A P dopant on a Bi site (P_{Bi}) in tellurobismuthite (bismuth telluride) was studied in DD-RSH-CAM, where its nearest-neighbor P-Te distance (charge state 0) equals 2.57 Å and its displacement of P from the lattice site in charge state 0 equals 0.29 Å.